We ran RPBE//rev-vdW-DF2 on dissociation of adsorbed AlH(CH$_3$)$_2$ into Al(CH$_3$)$_2$* and H* on Al-terminated Al$_3$Ti(110) (remark: this method puts whole depositions too far uphill) and found that its reaction energy for separately adsorbed reactants and products is 0.05 eV.

When zirconium replacing indium at the intrinsic stacking fault on the (111) plane in As1 In1 in F$\bar{4}$3m, #216 (q = +1) is calculated with PBEsol on rescaled r²SCAN geometries (VASP) (remark: not checked against measurements; uncertain by about 0.005 eV from the potential step across the fault), the dopant segregation energy at the site closest to the fault plane, taken from the side of the polar fault with the lower dopant energy, negative values meaning segregation is favored is -0.106 eV.

We ran harmonic transition-state theory on optB88-vdW//rev-vdW-DF2 on the dissociation of adsorbed SiHF$_2$ into adsorbed SiHF and F on Rh(211) (remark: the same calculation in rev-vdW-DF2 missed its lab check on barriers; only an estimate, as no saddle converged; further bonds break past the saddle) and found that its log10 of the rate constant of the forward reaction in s⁻¹ at 200 °C is 4.5, its log10 of the rate constant of the forward reaction in s⁻¹ at 300 °C is 5.9, its log10 of the rate constant of the forward reaction in s⁻¹ at 400 °C is 6.9 and its log10 of the reverse reaction rate per site in s⁻¹ at unit coverages and 300 °C is 7.5.

When the 24 Zn atoms in amorphous multicomponent oxide with In, Ga and Zn cations in a mole ratio of 5:1:3 (pristine, quenched model 1) is calculated with DFT-r2SCAN (remark: not checked against measurements; a learned potential made the glass), the mean initial-state Zn 1s BE shift of the 17 atoms with 4 O nearest neighbors (vs. the overall Zn mean) is 0.00 eV and the mean initial-state Zn 1s BE shift of the 5 atoms with 5 O nearest neighbors (vs. the overall Zn mean) is -0.11 eV.

When aqueous-phase [Sc(C$_2$H$_5$O$_7$P$_2$)(OH)(H$_2$O)$_3$]− (octahedral, singlet, ligand bound by 2 phosphoryl O, protonated at alcohol O and phosphoryl O; ligand, in any protonation state: 1-hydroxyethane-1,1-diphosphonate) is calculated with ωB97M-V/SMD//B3LYP-D4 with 12 explicit outer waters, the summed IAO partial charge of the outer waters is -0.16 e.

When the band of the antisymmetric N-H stretch of weakly hydrogen-bonded NH2 bonded to Si (3 modes per cell) at the reacting site after the step N-H* + SiMe3(NMe2) → N-SiMe2(NMe2)* + CH4 on (0001)-oriented β-Si$_3$N$_4$ with 6.0 NH$_2$ and 6.0 NH surface species per nm² (1.5 nm² per periodic cell) is calculated with r²SCAN+rVV10 (remark: such values missed their lab check in r2SCAN+rVV10; the product may have lower forms), the harmonic vibrational frequency (intensity-weighted average) is 3604 1/cm and the harmonic band position after H → D exchange is 2656 1/cm.

We ran DFT-PBEsol on adsorbed atomic O on the (0001) surface of Ru in P63/mmc (unreconstructed, with the A step (close-packed, with a square microfacet), on the vicinal (01-19) surface with terraces 10.5 Å wide on average, between A and B steps in turn, one O per 8.1 Å of step, with O at the step, in an hcp hollow, bonded to 2 Ru of the step's edge and 1 Ru of the terrace) (remark: converged only to about 0.04 eV) and found that its ΔΦ relative to the clean surface is 0.06 eV.

When oxygen vacancy near the a-HfO$_2$/a-In$_2$O$_3$ interface (1.3 Å into the amorphous In2O3 from interface 1, total charge +1, reaction: H in the O vacancy → the vacancy + H on a nearby anion) is calculated with DFT-r2SCAN (remark: one path at one site in one model; the products have a lower arrangement; only H's modes are counted; not checked against measurements), the zero-point energy of the transition state minus that of the reactant state, with hydrogen is -0.062 eV, the zero-point energy contribution to the forward reaction barrier for deuterium is -0.044 eV, the change in reverse barrier height due to zero-point energy, H case is -0.176 eV, the ΔZPE‡_rev (D) is -0.125 eV, the ΔZPE of reaction for H is 0.114 eV and the change in reaction energy due to zero-point energy, deuterated is 0.081 eV.

We ran CCSD(T)//ωB97X-D3(BJ) on the gas-phase dissociative ionization e⁻ + Ta(SH)4 → Ta(SH)3⁺ + SH + 2 e⁻ (remark: not checked against measurements) and found that its thermochemical reaction threshold ΔE(0 K) is 10.72 eV.

When interstitial Rh in amorphous Mo$_2$C (initially placed in the largest voids and relaxed, averaged over sites) is calculated with PBEsol on r²SCAN geometries (remark: the same calculation in r2SCAN missed its lab check; a learned potential made the glass; some hops end in hardly any well; single hops understate the barrier to diffusion), the lowest single-hop migration barrier is 2.25 eV and the dissolution energy at the saddle point of the lowest-barrier hop, relative to bulk Rh is 2.93 eV.

We ran DFT (LDA) on TiO$_2$ in the rutile structure with Nd on 2 of the Ti sites and 1 O site left vacant in 16 formula units (most stable of the configurations considered, sp. gr. P1, a ≤ b (ideal rutile axes), single domain at 0 K, cell fixed at its stress-free shape and volume) (remark: the same calculation in r2SCAN+rVV10 missed its lab check; the rutile cell is partly reconstructed; the rutile cell can't hold a distortion that may lower it; the cell is polar, so this may be a frozen ferroelectric's response; undoped rutile TiO2 comes out much too soft) and found that its lowest principal value of the static dielectric constant κ is 38.3, its intermediate principal static dielectric constant is 59.4 and its static dielectric constant κ along the highest-permittivity principal axis is 122.

When a Ga atom (neighbours O at 1.85, 1.85 and 1.86 Å; H at 1.61 Å; nearest metal Zn at 2.81 Å; 1.61 Å from the defect) at an O vacancy holding one H (charge +1; as H on metal; the missing O was bonded to 2 Ga and 2 Zn; nearest metals Zn at 1.7 Å, Ga at 1.7 Å, Ga at 2.3 Å, Zn at 2.6 Å and Zn at 3.6 Å) in non-crystalline InGaZnO$_4$ is calculated with DFT-r2SCAN (remark: not checked against measurements; a learned potential made the glass; without the cell's charged background, about 0.2 eV higher per unit of positive charge; with the core hole its sign may differ), the initial-state contribution to the Ga 1s binding energy shift from the average over Ga atoms in the defect-free film is 0.24 eV and the defect-induced initial-state shift in the Ga 1s binding energy of the same atom is 0.09 eV.